Calculations on a 2D sheet of Al2Ni2Se5 in P-3m1, #164 (1 layer) with rVV10 (remark: not the ground state; doubtful) yield a cleavage energy of 0.33 J/m². Calculations on Al_{Fe} in Fe3Se4 in R-3, #148 (1 in 12) with PBEsol yield a N(E) within ~0.4 eV of EF of 0.707 states/eV per atom, a spin polarisation near the Fermi level of -4.97 %, a total magnetization of the cell of 14.74 μ_B and a largest local spin magnetic moment μ_spin of 1.639 μ_B. Calculations on In3Hg2Li3Se3S5 in P1, #1 with HSE06 yield a volume of 24.8 Å3/atom. Calculations on Ca_{Y} (site 1 of 2) in Sc3Y2LaO9 in P1, #1 (1 in 4) with mBEEF yield a total magnetization of the cell of 1 μ_B and a largest local spin magnetic moment μ_spin of 0.550 μ_B. Calculations on Zr substituting for Nb (site 2 of 5) in TiNb5Al2C4 in P3m1 (1 in 20) with AM05 (remark: doubtful: it includes the strain energy of another functional's geometry) yield a substitution energy E_sub of -0.25 eV. With r²SCAN-L, we obtain for a neutral Ga vacancy (site 1 of 2) in ScInGaN3 in P3m1 (36-atom cell, from the pure elements) (remark: doubtful: it includes the strain energy of another functional's geometry) a ΔEf of 6.39 eV. Calculations on a slab model of the (001) surface of RhTa (about 11 Å thick ({0001} on the underlying hexagonal axes), with Ir for the outermost Rh) with PBEsol yield a mean nearest-neighbour (NN) spacing of 2.656 Å, a thickness excluding van der Waals radii of 9.210 Å and a substituent–host NN distance in the slab of 2.628 Å. In the lab, Hf3N4 (cubic Th3P4 type, I-43d) shows a band gap of 1.8 eV (nearly direct; spectroscopy combined with theory, soft X-ray spectroscopy). Calculations on Hf3N4 in R-3m with r2SCAN yield a calculated band gap Eg of 1.45 eV.